Simulation summary

We ran r²SCAN+U on SrV13O18 [P1, triclinic] and found that its mean Bader effective charge Q_B of Sr is 1.72 e, its mean Bader effective charge Q_B of V is 1.75 e and its mean Bader effective charge Q_B of O is -1.36 e.

We ran r²SCAN on TeSe3O9 [Cc, monoclinic] and found that its splitting of the top two valence bands is 0.00 eV.

When C5H8NO3PS [P2_1/c, monoclinic] is calculated with r²SCAN+rVV10, the mean Bader effective charge Q_B of C is 0.19 e, the mean Bader effective charge Q_B of H is 0.32 e, the mean Bader effective charge Q_B of P is 3.40 e, the mean Bader effective charge Q_B of O is -1.48 e, the mean Bader effective charge Q_B of N is -1.39 e and the mean Bader effective charge Q_B of S is -1.07 e.

When CsTlCuCl4 [P21/m] is calculated with HSE, the calculated min. direct gap is 2.03 eV and the calculated electronic band gap E_g with SOC included is 1.99 eV.

We ran r²SCAN on Ba2Pt4Ga3Bi [P-4m2, tetragonal] and found that its resistivity × MFP, worst axis is 67.6 ×10⁻¹⁶ Ω m².

When Mo2Co5Ir [Amm2, orthorhombic] is calculated with r²SCAN, the calculated band-gap energy is 0.00 eV.

We ran r²SCAN+U on Cs2UCl2F4 [C2/m, monoclinic] and found that its Cs 5p PDOS per atom integrated over occupied states is 6.0, its Cs 5p-band center vs. VBM (occupied states) is -7.68 eV, its U 6d PDOS per atom integrated over occupied states is 1.3, its U 6d-band center vs. VBM (occupied states) is -4.87 eV, its U 5f PDOS per atom integrated over occupied states is 2.7 and its U 5f-band center vs. VBM (occupied states) is -1.09 eV.

When Li2CoI4 [I-42m] is calculated with r²SCAN+U+rVV10, the m_e* is 23.00 mₑ.

When Y4Rh7Sn6 [Im-3m] is calculated with r²SCAN, the volume-normalized absorption cross section of a small nanosphere in water (400–700 nm) is 15 μm²/μm³ and the volume-normalized absorption cross section of a small nanosphere in water (700–1350 nm) is 4.2 μm²/μm³.

When Ag2MnSbSe4 [Pmn2_1, orthorhombic] is calculated with r²SCAN+rVV10, the electric field gradient (EFG) V_zz at silver nuclei is 2.94 ×10²¹ V/m², the EFG asymmetry parameter η at the Ag site is 0.89, the electric field gradient (EFG) V_zz at manganese nuclei is 0.71 ×10²¹ V/m², the EFG asymmetry parameter η at the Mn site is 0.17, the size of the Mn NMR quadrupolar coupling C_Q is 5.65 MHz and the frequency of the uppermost Mn NQR line is 1.69 MHz.

We ran r²SCAN on TlYZnS3 [Cmcm, orthorhombic] and found that its m_e* is 0.82 mₑ.

We ran r²SCAN on Sc2NiZn [P4/mmm, tetragonal] and found that its distance between the nearest scandium and nickel atoms is 2.74 angstrom and its distance between the nearest scandium and zinc atoms is 2.88 angstrom.

When Pm2MnCl8 [C2/m, monoclinic] is calculated with r²SCAN+U+rVV10, the Mn local moment (4f moments not included) is 4.51 μB.

When Sr2PdPuO6 [R-3, rhombohedral] is calculated with r²SCAN, the formation enthalpy is -2.51 eV atom⁻¹.

When Ca3PbCl8 [R-3m, rhombohedral] is calculated with r²SCAN shifted to the HSE06 gap + spin-orbit coupling, the n_⊥c (λ = 589 nm) is 1.86 and the refractive index at 589 nm for light polarized along c is 1.78.

When RbCdCl2F [P4/mmm] is calculated with r²SCAN+rVV10, the m_e* is 0.34 mₑ.